Simulation summary

We ran SCAN+rVV10 on YSeI in #59 (on the lattice of YSI) and found that its calculated band gap is 2.47 eV. When CsLiTeBr5Cl in #1 is calculated with GW (G0W0 from HSE06), the calculated band gap is 4.63 eV. We ran rMGGAC on SrBi2Se6 in #162 and found that its calculated band gap is 0.00 eV. When Y4Co4InGa in #12 is calculated with DFT-r2SCAN, the calculated band gap is 0.00 eV. We ran r2SCAN+D3(BJ)-ATM on LiMg2AlO4 in #121 and found that its calculated band gap is 4.94 eV. We ran DFT-HSE06 on Rb2YScSe4 in #10 (+2.4% uniaxial strain along [001], other dimensions held) and found that its calculated band gap is 2.53 eV. We ran HISS on AlSbO2 in #12 and found that its calculated band gap is 0.00 eV. When HgZn4SeTe4 in R3m is calculated with HISS+SOC, the calculated band gap is 0.75 eV.